Computed values

- C (space group Fd-3m): r2SCAN+rVV10 highest phonon at Γ with LO-TO splitting 1326 cm⁻¹ [lab value: zone-centre LO phonon = 1332 cm⁻¹ (diamond)]
- anatase TiO₂: HSE06 highest phonon at Γ with LO-TO splitting 883 cm⁻¹
- KNb3O8 (space group Cmcm): revPBE highest phonon at Γ with LO-TO splitting 953 cm⁻¹
- zincochromite (ZnCr₂O₄): PBEsol+U, on the crystal relaxed again in that, with a U of 2.8 eV on Cr highest phonon at Γ with LO-TO splitting 686 cm⁻¹
- AgAuTe4 (space group P2/c): PBE+D3 (remark: the same as without the splitting, since it is a metal in PBE+D3) highest phonon at Γ with LO-TO splitting 167 cm⁻¹
- tetragonal BaWO₄: B3LYP highest phonon at Γ with LO-TO splitting 937 cm⁻¹
- zincblende BAs: PBEsol highest phonon at Γ with LO-TO splitting 695 cm⁻¹, LO phonon at Γ 695 cm⁻¹ [lab value: zone-centre LO phonon = 714 cm⁻¹ (zinc blende, Raman scattering)]
- Ca(OH)₂ (space group P3̄m1): r2SCAN+D3 highest phonon at Γ with LO-TO splitting 3818 cm⁻¹
- rhombohedral Sb₂Te₃ (space group R3̄m): r2SCAN+D3 highest phonon at Γ with LO-TO splitting 174 cm⁻¹
- K3SbS4 (space group Cmc21): LDA highest phonon at Γ with LO-TO splitting 379 cm⁻¹
- K2SO4 (space group Pnma): r2SCANh highest phonon at Γ with LO-TO splitting 1212 cm⁻¹
- sellaite (MgF₂): r2SCAN0 highest phonon at Γ with LO-TO splitting 639 cm⁻¹
- CaO (calcium oxide): r2SCAN0 highest phonon at Γ with LO-TO splitting 587 cm⁻¹, LO phonon at Γ 587 cm⁻¹ [lab value: zone-centre LO phonon = 585 cm⁻¹]
- AlAs (aluminum arsenide): RPBE highest phonon at Γ with LO-TO splitting 376 cm⁻¹, LO phonon at Γ 376 cm⁻¹ [lab value: zone-centre LO phonon = 12.1 THz (cubic)]
- spinel LiTi2O4 (space group Fd-3m): PBE (remark: the same as without the splitting, since it is a metal in PBE) highest phonon at Γ with LO-TO splitting 615 cm⁻¹
- KV₄O₁₀ (potassium vanadium oxide) (space group Cmcm): RPBE (remark: it relaxed far from the starting structure; the same as without the splitting, since it is a metal in RPBE) highest phonon at Γ with LO-TO splitting 1033 cm⁻¹